DFT results

1. ordered CdS0.2Te0.6Se0.2 (space group Cm, #8): r2SCAN meta-GGA (remark: doubtful: the cell and its end members may not have kept one structure) enthalpy of mixing ΔH_mix from the C2/m end members Cd5STe4 and Cd5SSe4 7.621 meV atom⁻¹